DFT results

AgInTiZn (Cmm2) by GGA-PBEsol → calculated band gap 0.00 eV